Simulation summary

InAl3P4 [P-43m], Pb on Al's site, an ordered alloy by r²SCAN (remark: this charge state isn't settled) => net atomic charge of Pb from Bader analysis, defect charge state +1 0.77 e, net atomic charge of Pb from Bader analysis, defect charge state -1 0.68 e
zircon (ZrSiO4), Pb-on-Zr substitution by r²SCAN => net atomic charge of Pb from Bader analysis, defect charge state 0 2.38 e, net atomic charge of Pb from Bader analysis, defect charge state -1 1.92 e, net atomic charge of Pb from Bader analysis, defect charge state -2 1.51 e